Simulation summary

Si6Ge5Sn (space group Cm, #8); GFN1-xTB (tight binding); lowest zone-center optical phonon frequency (negative if imaginary) 38.95 cm-1
HfZrGe2O8 (space group I-4, #82); GGA-PBE; lowest zone-center optical phonon frequency (negative if imaginary) 144.7 cm-1; orientationally averaged electronic relative permittivity ε_r,∞ 4.817; direction-averaged n(0) 2.195; birefringence Δn (n_e − n_o) -0.071
Cd2SeS (space group P-4m2, #115), +1.5% (001) biaxial strain, out-of-plane dimension fixed; GGA-PBEsol; lowest zone-center optical phonon frequency (negative if imaginary) 49.20 cm-1
SrGdCuO4 (strontium gadolinium copper oxide) (space group I4mm, #107); MACE-MPA-0 (machine-learned potential); lowest zone-center optical phonon frequency (negative if imaginary) 30.59 cm-1
TlBiS2 (thallium bismuth sulfide) (space group R-3m, #166); GGA-PBE; lowest zone-center optical phonon frequency (negative if imaginary) 37.35 cm-1
ZnN2H4Te (space group P21, #4); PET-OMAD-S (machine-learned potential); lowest zone-center optical phonon frequency (negative if imaginary) 40.05 cm-1
Fe3AsO7 (space group R3m, #160); CHGNet 0.3.0 (machine-learned potential); lowest zone-center optical phonon frequency (negative if imaginary) -69.09 cm-1
intermetallic Ti2MoPt (space group Fm-3m, #225); GGA-PBE; lowest zone-center optical phonon frequency (negative if imaginary) 176.0 cm-1